Simulation summary

HfZrS (P-3m1); r²SCAN; ρ_calc 8.39 g cm⁻³; cohesive energy (E_coh) 6.20 eV per atom; Fermi-level density of states 0.356 per eV per atom
Zr5Ge3 (P63/mcm); r²SCAN; electron–phonon coupling constant times mean square phonon energy in r2SCAN 107 meV²; logarithmic average phonon frequency ω_log 18.0 meV